Simulation summary

Cs3LaIn2S6 in Cm; PET-OMat-S (machine-learned potential); Hill-averaged shear modulus GH: 16.95 GPa; modulus of elasticity (Hill average): 44.12 GPa; Voigt-Reuss-Hill Poisson ratio ν_VRH: 0.301; speed of sound (longitudinal, polycrystalline): 3.642 km/s; shear sound speed (polycrystalline): 1.942 km/s; elastic-constant Debye temperature TD: 208.9 K
CsLiCdS2 in I-4m2; PET-OMat-S (machine-learned potential); Hill-averaged shear modulus GH: 12.99 GPa; modulus of elasticity (Hill average): 32.98 GPa; c11: 54.94 GPa; c12: 9.69 GPa; c13: 13.38 GPa; c33: 35.21 GPa
Ti6N in P-31m; PET-OMat-S (machine-learned potential); Hill-averaged shear modulus GH: 65.68 GPa; modulus of elasticity (Hill average): 167.5 GPa; c11: 207.6 GPa; c12: 83.53 GPa; c13: 77.39 GPa; c33: 228.1 GPa
CuYOS in R-3m; MACE-MPA-0 (machine-learned potential); Hill-averaged shear modulus GH: 41.52 GPa; modulus of elasticity (Hill average): 108.0 GPa; c11: 158.1 GPa; c12: 74.25 GPa; c13: 48.64 GPa; c33: 155.1 GPa